DFT results

crystal	space group	case	method	remark	result
the gas-phase reaction BMe2(vinyl) → BHMe2 + C2H2	-	-	ωB97M(2)//PBE0-D3(BJ)	not checked against measurements	enthalpy of activation at 298 K (one step) 218.4 kJ mol⁻¹
SiBr3N(CH3)2 on Si-terminated NbSi2(10-12)	-	-	optB88-vdW//rev-vdW-DF2	the same calculation in rev-vdW-DF2 missed its lab check	ΔE_ads (negative for stable adsorption) -0.86 eV; formation energy, gas references CH4, NH3, SiH4, HBr and H2 -1.93 eV
H at the Σ5 (001) twist grain boundary in fcc Ir	-	one solute atom per 0.74 nm²	DFT-r2SCAN	only its sign was checked against measurements	ΔW_sep per solute atom (Rice-Wang), solute at the most stable site of either fracture surface, negative for embrittlement -1.09 eV; Δ(2γ_int), solute at its most stable site on either fracture surface -0.24 J/m²
trigonal Al3Ni2	P-3m1	Al-site Cl, Al site, Wyckoff position 2d	RPBE + defect scattering theory	not checked against measurements	orientationally averaged specific residual resistivity (dilute limit) 26.3 μΩ cm per at.%